{"formula": "K2CaGeCl6", "sg": "R3", "xc": "r2SCAN+rVV10", "cell volume per atom [A^3/atom]": 28.1}